Formula; Space group; Functional; Result
ScAs₃S₆; P1; r2SCAN+rVV10; "ρ 3.10 g/cm3; energy above the convex hull of competing phases 51 meV/atom; cohesive energy per atom 3.82 eV/atom; density of states at the Fermi level 0.04 per eV per atom"
SnPb₃Cs₆Te; P6₃mc; r2SCAN+rVV10; "ρ 4.93 g/cm3; energy above the convex hull of competing phases 91 meV/atom; cohesive energy per atom 2.37 eV/atom"
Co₉LaSi₄; I4/mcm; DFT-PBEsol; "ρ 7.79 g/cm3; energy above the convex hull of competing phases -12 meV/atom; density of states at the Fermi level 0.97 per eV per atom"
TiPt₂SiS₆; P6₃/mmc; r2SCAN+rVV10; "ρ 6.20 g/cm3; energy above the convex hull of competing phases 334 meV/atom; cohesive energy per atom 4.60 eV/atom; density of states at the Fermi level 0.60 per eV per atom"
PtCa₂GeP₄; P1̄; DFT-r2SCAN; "ρ 4.73 g/cm3; energy above the convex hull of competing phases 112 meV/atom; cohesive energy per atom 4.25 eV/atom"
V2FeIr; P-4m2; DFT-r2SCAN; "ρ 10.99 g/cm3; energy above the convex hull of competing phases 48 meV/atom; cohesive energy per atom 5.67 eV/atom; density of states at the Fermi level 0.53 per eV per atom"
Ni2Pd3; R-3m; DFT-PBEsol; "ρ 11.06 g/cm3; energy above the convex hull of competing phases 55 meV/atom; density of states at the Fermi level 1.63 per eV per atom"
Ga₃CrNb₆N₂; R32; DFT-r2SCAN; "ρ 8.17 g/cm3; cohesive energy per atom 5.72 eV/atom; density of states at the Fermi level 0.424 per eV per atom"
Ga₂Ni₃Sb₄; C2/m; r2SCAN+rVV10; "ρ 7.94 g/cm3; energy above the convex hull of competing phases 39 meV/atom; cohesive energy per atom 3.79 eV/atom"
Mn₂TeCl₂; Ibam; r2SCAN+rVV10; "ρ 3.69 g/cm3; energy above the convex hull of competing phases 91 meV/atom; cohesive energy per atom 3.54 eV/atom"
TaGaO₂; Pmma; DFT-r2SCAN; "ρ 7.89 g/cm3; energy above the convex hull of competing phases 59 meV/atom; cohesive energy per atom 6.26 eV/atom; density of states at the Fermi level 0.07 per eV per atom"
CrHfAs; Pnma; DFT-r2SCAN; "ρ 10.36 g/cm3; cohesive energy per atom 4.93 eV/atom; density of states at the Fermi level 0.258 per eV per atom"